Calculations on the etch step (*Ge)SiHCl2 → *GeH + SiCl2(g) (SiCl2 leaving) on hydrogen-terminated germanium (111) with one Ge-H bond per top-layer atom (1.25 nm² slab model) with r2SCAN+rVV10 yield a Ge-H distance at the transition state (a bond that the reaction forms) of 1.88 Å, a silicon–hydrogen separation in the transition state for the bond that breaks of 1.66 Å, a silicon–germanium separation in the transition state for the bond that breaks of 2.47 Å and a lower bound on the imaginary frequency of the transition state of 309 cm⁻¹.